amorphous HfO2 with 6.7 OH per nm², surface Hf atom (bonded to 6 O, and to C of the adsorbate; 3.3 Å below the adsorbate-free surface's top heavy atom) beside intact adsorbed CO, coverage 0.84 per nm² / r2SCAN ΔSCF on r2SCAN+rVV10 geometries (remark: its lab check passed, but had no case like this; one small patch, and a learned potential made the glass; less sure for a transition metal in a compound) / Hf 4f7/2 relative binding energy (substrate line set to zero): 0.29 eV / initial-state Hf 4f7/2 chemical shift referenced to the substrate signal: 0.18 eV / final-state term of ΔE_B(Hf 4f7/2) relative to the substrate peak: 0.11 eV